First-principles data

Within PBEsol on r²SCAN+rVV10 geometries, a free-standing (-111) film of 6 cation layers cut from monoclinic (P21/c) HfO2 (bare, doped with 1 Al for Hf and 1 interstitial H per 44 Å² cell, dopants in the outermost cation layer) (remark: not checked against measurements) is found to have a solution energy (taking up corundum and H2O and giving off monoclinic HfO2) of -0.161 eV per Al and a change on doping in the vacuum-level step (face near the dopants minus far face) of -0.29 eV.